Simulation summary

Formula & Space group & Case & Functional & Remark & Result \\
\hline
amorphous SiO2 with 4.1 OH per nm² & - & reaction O-H* + O-InMe2* → (O)2InMe* + CH4 (later ligand exchange; following O-H* + InMe3 → O-InMe2* + CH4; the grafted In is bonded to one O of the surface), 1.45 nm² cell & ωB97M-V//r2SCAN+rVV10 with a CCSD(T) cluster correction & r2SCAN+rVV10 missed its lab check on barriers; one patch of a glass that a learned potential made & activation barrier 1.23 eV; reverse barrier (from the adsorbed products) 1.24 eV \\
surface reaction CH2CHCHO_ads → CH2CHCO_ads + H_ads on single-crystal Ru(0001) & - & - & RPBE//rev-vdW-DF2 & - & activation barrier from the adsorbed reactant 0.25 eV; energy of the transition state relative to the gas-phase reactant -0.80 eV \\
clean Pt(111) compared with amorphous SiO2 with an OH density of 4.1 nm⁻² & - & initial uptake of MoCl5 after the inhibitor acetylacetone (enol) (100 Pa; a layer with a one-molecule gap in each cell wherever it stays), under 10 Pa of precursor & transition-state theory on optB88-vdW//r2SCAN+rVV10 (no better than guessing on published processes) & r2SCAN+rVV10 missed its lab check on sticking probabilities; first steps on ideal surfaces, not a film's selectivity; one patch of a glass that a learned potential made; the limits are for a further step that takes 1 s or no time; the slab has a lower form; this approach missed its lab check on selectivity; uptake on Pt(111) may be too high; uptake on SiO2 may be too low & lower limit of log10 of the uptake rate on Pt(111) over that on SiO2 (400 °C) -0.7; lower limit of log10 of the uptake rate on Pt(111) over that on SiO2 (550 °C) -3.1; upper limit of log10 of the uptake rate on Pt(111) over that on SiO2 (400 °C) 0.4; upper limit of log10 of the uptake rate on Pt(111) over that on SiO2 (550 °C) 1.0 \\
YCuPb & P63mc & r2SCAN structure & HSE06 + Boltzmann transport with a constant relaxation time & the same calculation in r2SCAN missed its lab check on Hall coefficients for a constant mean free path; the mean Hall coefficient's sign depends on the scattering that is assumed; so anisotropic that a polycrystal's value can lie far from the mean & ordinary weak-field Hall coefficient at 295 K (negative if electron-like) (field along a) 38.8 ×10⁻¹⁰ m³/C; ordinary weak-field Hall coefficient at 295 K (negative if electron-like) (field along c) 61.1 ×10⁻¹⁰ m³/C; ordinary weak-field Hall coefficient at 295 K (negative if electron-like) (averaged over directions) 46.2 ×10⁻¹⁰ m³/C \\
adsorbate-free Cu(111) against model SiOCH (methylated a-SiO2, 2.8 Si-bound CH3 and 1.4 OH per square nanometre) & - & initial uptake of SiH2I2 after the inhibitor (dimethylamino)trimethylsilane (100 Pa; a layer with a one-molecule gap in each cell wherever it stays, which leaves SiOCH with none), under 10 Pa of precursor & transition-state theory on rev-vdW-DF2//r2SCAN+rVV10 (no better than guessing on published processes) & this method missed its lab check on sticking probabilities; first steps on ideal surfaces, not a film's selectivity; one patch of a glass that a learned potential made; the slab may have a lower form; this approach missed its lab check on selectivity; uptake on Cu(111) may be too high & log10 of the uptake rate on Cu(111) over that on SiOCH (250 °C) 10.0; log10 of the uptake rate on Cu(111) over that on SiOCH (400 °C) 9.0; log10 of the uptake rate on Cu(111) over that on SiOCH (550 °C) 8.4 \\
clean molybdenum (110) surface & - & 1,3-diisopropylimidazol-2-ylidene adsorbed, lateral cell area: 1.12 nm² & transition-state theory on optB88-vdW//r2SCAN+rVV10 & not checked against measurements & Arrhenius activation energy of molecular desorption (250 °C) 3.45 eV; log10 of the rate constant of molecular desorption in s⁻¹ (150 °C) -21.7; log10 of the rate constant of molecular desorption in s⁻¹ (250 °C) -13.8; log10 of the rate constant of molecular desorption in s⁻¹ (350 °C) -8.5; log10 of the rate constant of molecular desorption in s⁻¹ (450 °C) -4.7 \\
interstitial H in a non-crystalline In-Ga-Zn mixed oxide (In:Ga:Zn = 1:1:2 by moles of metal) & - & 162-atom model no. 1 & r2SCAN + transition-state theory & a learned potential made the glass; the activation energy is too high, to judge by measurements & log10 of the defect's diffusivity in cm²/s (charge +1, at 100 °C) -17.3; log10 of the defect's diffusivity in cm²/s (charge +1, at 200 °C) -14.1; log10 of the defect's diffusivity in cm²/s (charge +1, at 300 °C) -12.0; log10 of the defect's diffusivity in cm²/s (charge +1, at 400 °C) -10.5 \\
amorphous Si3N4 with 4.3 NH2 and 4.3 NH per nm² & - & reaction MeSH → SMe* + H* (by S-H scission, opening one of the surface's Si-N bonds; MeSH = methanethiol), 1.16 nm² cell & ωB97M-V//r2SCAN+rVV10 & not checked against measurements; its edge-sharing tetrahedra may be unusually reactive; one patch of a glass that a learned potential made; the slab has a lower form & reaction energy (from the separated reactants to the adsorbed products) -0.45 eV \\
4H-carborundum & - & Si-vacancy-assisted migration of Si-site Bi, path: the lowest for long-range travel within one plane, charge +1 & DFT-PBEsol & not checked against measurements & migration barrier 6.97 eV \\
adlayer of MoCp on Si-terminated tetragonal MoSi2(112) & - & simulation cell of 1.24 nm² in the surface plane & rev-vdW-DF2 & a forced packing, past saturation & work function (4.8 per nm²) 4.35 eV; mean Bader charge per adsorbate (4.8 per nm²) 0.06 e \\
the gas-phase dissociative electron attachment e⁻ + SiMe2(NEt2) → SiMe(NEt2) + CH3⁻ & - & - & ωB97M-V//ωB97X-D3(BJ) & not checked against measurements & thermochemical threshold energy at 0 K 1.90 eV \\
gaseous BBr2(py) & - & name: dibromo(pyridine)boron & ωB97M-V//ωB97X-D3(BJ) & not checked against measurements & adiabatic electron affinity 0.95 eV \\